N-site vacancy defect within a 180° ferroelectric domain wall lying in the (10-10) plane of wurtzite AlN, IDB*-type zigzag wall, -2% biaxial c-plane strain, defect charge +1, wall area per defect 92 Å² / r2SCAN+rVV10 (remark: not checked against measurements; uncorrected for its images' field, which can attract the wall) / E_b to the domain wall (positive if attractive): 0.274 eV / abs(ΔE) between the two domains: 0.000 eV
polar orthorhombic Pca2₁ ZrO₂ with Y on an Zr site paired with a vacant O site at the 180° domain wall on (100), with the tetragonal pattern reversed and the polar layers in register, charge +1, defect at (0, 0, 0) and (0.25, -0.25, -0.25) of the non-polar parent's cell, 3-fold O site, one defect per 51 Å² of wall / LDA on r2SCAN+rVV10 geometries (remark: not checked against measurements; the wall slides freely from some places; the wall is held partway through a step, so it depends on the defects' spacing; uncorrected for its images' field, which can attract the wall) / E_b to the domain wall (positive if attractive): 0.800 eV
vacant O site at the 180° domain wall lying in the (100) plane of the polar o-phase (Pca2₁) of HfO₂, defect of charge +2 at the 3-coordinated O site (0.25, 0.75, 0.25) in paraelectric parent coordinates, one per 51 Å² of wall, tetragonal pattern unreversed, polar layers unshifted / PBEsol on r2SCAN+rVV10 geometries (remark: not checked against measurements; the defect changes its form as the wall passes; a layer can be half reversed, so the wall's places are only nominal; the wall slides freely from some places; the fixed cell favours places midway through a step; the wall is held partway through a step, so it depends on the defects' spacing; uncorrected for its images' field, which can attract the wall) / E_b to the domain wall (positive if attractive): 0.565 eV
Sc in place of Li at the 180° domain wall on (11-20) in R3c LiNbO3, the Y wall, charge +2, defect at (0.25, 0.25, 0.25) of the non-polar parent's rhombohedral cell, one defect per 82 Å² of wall / r2SCAN+rVV10 (remark: not checked against measurements; uncorrected for its images' field, which can attract the wall) / E_b to the domain wall (positive if attractive): 0.021 eV / abs(ΔE) between the two domains: 0.000 eV
Gd_Hf point defect in Pca21-HfO₂, located at the 90° domain wall (head-to-tail configuration, wall plane (011)), twin variants related by b↔c under (a,c,b), charge q = -1, defect site (0.5, 0.5, 0) referred to the nonpolar parent cell, one defect for every 74 Å² of wall / r2SCAN on r2SCAN+rVV10 geometries (remark: not checked against measurements; the two domains differ here, though by symmetry they shouldn't; the periodic cell distorts the wall's potential step; the wall slides freely from some places; uncorrected for its images' field, which can attract the wall) / E_b to the domain wall (positive if attractive): 0.183 eV
vacant O site at the 180° domain wall lying in the (100) plane of the polar o-phase (Pca2₁) of Hf₀.₅Zr₀.₅O₂, with the tetragonal pattern reversed and the polar layers in register, cations ordered in planes that alternate along c, charge +2, defect at (0.25, 0.75, 0.25) of the non-polar parent's cell, 3-fold O site, one defect per 51 Å² of wall / r2SCAN+rVV10 (remark: not checked against measurements; the wall slides freely from some places; the wall is held partway through a step, so it depends on the defects' spacing; uncorrected for its images' field, which can attract the wall) / E_b to the domain wall (positive if attractive): 1.082 eV
Ti in place of Hf at the 180° domain wall on (010) in polar orthorhombic (Pca21) Hf0.5Zr0.5O2, with the tetragonal pattern reversed and the polar layers in register, which is locally Pbca, cations ordered in planes that alternate along c, charge 0, defect at (0, 0, 0) of the non-polar parent's cell, one defect per 53 Å² of wall / PBEsol on r2SCAN+rVV10 geometries (remark: not checked against measurements) / E_b to the domain wall (positive if attractive): -0.002 eV / abs(ΔE) between the two domains: 0.000 eV
polar orthorhombic Pca2₁ HfO₂ with Al on an Hf site paired with a vacant O site at the 180° domain wall on (010), same sign of tetragonal distortion in both domains, no polar-layer offset, defect of charge +1 at fractional coordinates (0, 0, 0) and (-0.25, -0.25, 0.25) of the paraelectric parent, 3-coordinated oxygen site, wall area 53 Å² per defect / PBEsol on r2SCAN+rVV10 geometries (remark: not checked against measurements; the wall slides freely from some places; the wall is held partway through a step, so it depends on the defects' spacing; uncorrected for its images' field, which can attract the wall) / E_b to the domain wall (positive if attractive): 1.143 eV
F on the O sublattice at the 180° domain boundary on (100) in polar orthorhombic HfO₂ (Pca2_1, No. 29), with the tetragonal pattern reversed and the polar layers in register, charge +1, defect at (0.25, 0.75, 0.25) of the non-polar parent's cell, 3-fold O site, one defect per 51 Å² of wall / HSE06 on r2SCAN+rVV10 geometries (remark: not checked against measurements; the wall slides freely from some places; uncorrected for its images' field, which can attract the wall) / E_b to the domain wall (positive if attractive): 0.324 eV
Cr on the Al site at the 180° domain boundary on the (11-20) plane in wurtzite AlN, wall: armchair IDB, defect charge: 0, wall area per defect: 107 Å² / r2SCAN+rVV10 (remark: not checked against measurements) / E_b to the domain wall (positive if attractive): 0.207 eV / abs(ΔE) between the two domains: 0.002 eV
Nb on the Hf sublattice at the 180° domain boundary on (010) in polar orthorhombic HfO₂ (Pca2_1, No. 29), tetragonal order parameter of equal sign on both sides, polar layers in registry, charge q = +1, defect at (0, 0, 0) referred to the nonpolar parent cell, 53 Å² of wall per defect / HSE06 on r2SCAN+rVV10 geometries (remark: not checked against measurements; uncorrected for its images' field, which can attract the wall) / E_b to the domain wall (positive if attractive): 0.253 eV / abs(ΔE) between the two domains: 0.001 eV
Fe_Ti–V_O defect complex at the 180° (100) domain wall in tetragonal PbTiO₃, with a and b clamped to SrTiO3, charge +1, defect at (0.5, 0.5, 0.5) and (0, 0.5, 0.5) of the non-polar parent's cell, one defect per 65 Å² of wall / HSE06 on r2SCAN+rVV10 geometries (remark: not checked against measurements; uncorrected for its images' field, which can attract the wall) / E_b to the domain wall (positive if attractive): 0.398 eV / abs(ΔE) between the two domains: 0.001 eV
vacant O site at the 180° domain wall lying in the (010) plane of the polar o-phase (Pca2₁) of ZrO₂, Pbca-like wall, tetragonal distortion reversed, polar layers in registry, charge state 0, defect at (0.25, 0.25, 0.25) in the nonpolar parent cell, 4-fold coordinated O site, one defect per 54 Å² of wall area / LDA on r2SCAN+rVV10 geometries (remark: not checked against measurements) / E_b to the domain wall (positive if attractive): 0.026 eV / abs(ΔE) between the two domains: 0.001 eV
Be on the Al site at the 180° domain boundary on the (10-10) plane in wurtzite AlN, IDB* zigzag wall, q = -1, 185 Å² of wall per defect / HSE06 on r2SCAN+rVV10 geometries (remark: not checked against measurements; uncorrected for its images' field, which can attract the wall) / E_b to the domain wall (positive if attractive): 0.158 eV / abs(ΔE) between the two domains: 0.000 eV
pair of B and Sc atoms, each substituting for Al, at the 180° domain wall on the (11-20) plane of wurtzite AlN, inversion boundary with armchair geometry, one defect of charge 0 per 107 Å² of boundary, on sites (0.333, 0.667, 0) and (-0.667, -0.333, 0) of the nonpolar prototype cell / HSE06 on r2SCAN+rVV10 geometries (remark: not checked against measurements) / E_b to the domain wall (positive if attractive): 0.254 eV / abs(ΔE) between the two domains: 0.000 eV
Mg on the Zn site at the 180° domain boundary on the (21-30) plane in wurtzite ZnO, kinked IDB*, kink spacing 2½ cells, migrating by kink motion, charge state 0, one defect per 89 Å² of wall / r2SCAN on r2SCAN+rVV10 geometries (remark: not checked against measurements) / E_b to the domain wall (positive if attractive): 0.017 eV / abs(ΔE) between the two domains: 0.000 eV
Mg replacing a host Li atom at the 180° domain wall lying in the (11-20) plane of ferroelectric LiNbO₃ (R3c), Y-type domain wall, defect charge +1, position (0.25, 0.25, 0.25) referred to the paraelectric parent's rhombohedral cell, one defect per 82 Å² in the wall plane / PBEsol on r2SCAN+rVV10 geometries (remark: not checked against measurements; uncorrected for its images' field, which can attract the wall) / E_b to the domain wall (positive if attractive): 0.000 eV / abs(ΔE) between the two domains: 0.003 eV
Mg on the Al site at the 180° domain boundary on the (10-10) plane in wurtzite AlN, IDB* zigzag wall, q = -1, 93 Å² of wall per defect / LDA on r2SCAN+rVV10 geometries (remark: not checked against measurements; uncorrected for its images' field, which can attract the wall) / E_b to the domain wall (positive if attractive): 0.090 eV / abs(ΔE) between the two domains: 0.000 eV
polar orthorhombic Pca2₁ HfO₂ with La on an Hf site paired with a vacant O site at the 180° domain wall on (010), for a complex in the +1 charge state at (0, 0, 0) and (-0.25, -0.25, -0.25) of the nonpolar parent cell, 3-fold oxygen site, one complex per 53 Å² of Pbca-like wall, tetragonal distortion inverted, polar layers in registry / PBEsol on r2SCAN+rVV10 geometries (remark: not checked against measurements; the defect changes its form as the wall passes; a layer can be half reversed, so the wall's places are only nominal; uncorrected for its images' field, which can attract the wall) / E_b to the domain wall (positive if attractive): -0.019 eV
N replacing a host O atom at the 180° domain wall lying in the (11-20) plane of ferroelectric LiNbO₃ (R3c), Y-type domain wall, defect charge -1, position (0.875, 0.25, 0.625) referred to the paraelectric parent's rhombohedral cell, one defect per 82 Å² in the wall plane / PBEsol on r2SCAN+rVV10 geometries (remark: not checked against measurements; uncorrected for its images' field, which can attract the wall) / E_b to the domain wall (positive if attractive): 0.075 eV / abs(ΔE) between the two domains: 0.001 eV
As on the N site at the 180° domain boundary on the (11-20) plane in wurtzite AlN, wall: armchair IDB, defect charge: 0, wall area per defect: 107 Å² / r2SCAN on r2SCAN+rVV10 geometries (remark: not checked against measurements) / E_b to the domain wall (positive if attractive): 0.034 eV / abs(ΔE) between the two domains: 0.000 eV
B on the Al site at the 180° domain boundary on the (21-30) plane in wurtzite AlN, charge state 0, one defect per 83 Å² of an IDB* kinked every 2½ cells, wall step displacing the kinks, +4% biaxial strain perpendicular to the polarization / HSE06 on r2SCAN+rVV10 geometries (remark: not checked against measurements) / E_b to the domain wall (positive if attractive): 0.214 eV / abs(ΔE) between the two domains: 0.000 eV
tetragonal PbTiO₃ with a lead vacancy at a 180° domain wall on the (100) plane, a, b lattice-matched to SrTiO₃, defect charge -2 e, position (0, 0, 0) in fractions of the non-polar parent unit cell, 1 defect/65 Å² of domain wall / HSE06 on r2SCAN+rVV10 geometries (remark: not checked against measurements; uncorrected for its images' field, which can attract the wall) / E_b to the domain wall (positive if attractive): 0.215 eV / abs(ΔE) between the two domains: 0.000 eV
K_Pb at the 180° (100) domain wall in tetragonal PbTiO₃, a, b lattice-matched to SrTiO₃, defect charge -1 e, position (0, 0, 0) in fractions of the non-polar parent unit cell, 1 defect/65 Å² of domain wall / r2SCAN+rVV10 (remark: not checked against measurements; uncorrected for its images' field, which can attract the wall) / E_b to the domain wall (positive if attractive): 0.176 eV / abs(ΔE) between the two domains: 0.000 eV
pair of scandium atoms replacing gallium at the 180-degree domain wall on (10-10) in wurtzite GaN, zigzag IDB* with a defect of charge 0 per 99 Å² of wall, located at (0.333, 0.667, 0) and (-0.333, 0.333, -0.5) in non-polar parent coordinates / LDA on r2SCAN+rVV10 geometries (remark: not checked against measurements) / E_b to the domain wall (positive if attractive): 0.257 eV / abs(ΔE) between the two domains: 0.000 eV
Al_Ti defect at a head-to-tail 90° (101) domain wall in tetragonal PbTiO₃, charge state -1, defect at fractional coordinates (0.5, 0.5, 0.5) of the nonpolar parent cell, one defect per 89 Å² of domain wall / HSE06 on r2SCAN+rVV10 geometries (remark: not checked against measurements; the periodic cell distorts the wall's potential step; uncorrected for its images' field, which can attract the wall) / E_b to the domain wall (positive if attractive): 0.128 eV / abs(ΔE) between the two domains: 0.005 eV
H in place of O at the 180° domain wall on (010) in polar orthorhombic (Pca21) HfO2, with the tetragonal pattern kept and the polar layers in register, charge +1, defect at (0.25, 0.75, 0.25) of the non-polar parent's cell, 3-fold O site, one defect per 53 Å² of wall / HSE06 on r2SCAN+rVV10 geometries (remark: not checked against measurements; uncorrected for its images' field, which can attract the wall) / E_b to the domain wall (positive if attractive): 0.046 eV / abs(ΔE) between the two domains: 0.006 eV
polar orthorhombic Pca2₁ Hf₀.₅Zr₀.₅O₂ with Al on an Hf site paired with a vacant O site at the 180° domain wall on (010), with the tetragonal pattern reversed and the polar layers in register, which is locally Pbca, cations ordered in planes that alternate along c, charge +1, defect at (0, 0, 0) and (-0.25, -0.25, 0.25) of the non-polar parent's cell, 3-fold O site, one defect per 53 Å² of wall / r2SCAN on r2SCAN+rVV10 geometries (remark: not checked against measurements; uncorrected for its images' field, which can attract the wall) / E_b to the domain wall (positive if attractive): 0.039 eV / abs(ΔE) between the two domains: 0.001 eV
H⁺ bonded to N at the 180° (11-20) domain wall in wurtzite AlN, wall: armchair IDB, defect charge: +1, wall area per defect: 107 Å² / r2SCAN on r2SCAN+rVV10 geometries (remark: not checked against measurements; the defect partly reverses its neighbours; uncorrected for its images' field, which can attract the wall) / E_b to the domain wall (positive if attractive): 0.421 eV / abs(ΔE) between the two domains: 0.000 eV
Ta in place of Ti at the head-to-tail 90° domain wall on (101) in tetragonal PbTiO3, charge +1, defect at (0.5, 0.5, 0.5) of the non-polar parent's cell, one defect per 89 Å² of wall / HSE06 on r2SCAN+rVV10 geometries (remark: not checked against measurements; the periodic cell distorts the wall's potential step; uncorrected for its images' field, which can attract the wall) / E_b to the domain wall (positive if attractive): 0.090 eV / abs(ΔE) between the two domains: 0.002 eV
Ta on the Hf sublattice at the 180° domain boundary on (100) in polar orthorhombic HfO₂ (Pca2_1, No. 29), tetragonal order parameter of equal sign on both sides, polar layers in registry, charge q = +1, defect at (0, 0, 0) referred to the nonpolar parent cell, 51 Å² of wall per defect / PBEsol on r2SCAN+rVV10 geometries (remark: not checked against measurements; the fixed cell favours places midway through a step; uncorrected for its images' field, which can attract the wall) / E_b to the domain wall (positive if attractive): 0.061 eV
Mg in place of Ti paired with a vacancy of O at the head-to-tail 90° domain wall on (101) in tetragonal PbTiO3, charge 0, defect at (0.5, 0.5, 0.5) and (0.5, 0.5, 0) of the non-polar parent's cell, one defect per 89 Å² of wall / PBEsol on r2SCAN+rVV10 geometries (remark: not checked against measurements) / E_b to the domain wall (positive if attractive): 0.302 eV / abs(ΔE) between the two domains: 0.113 eV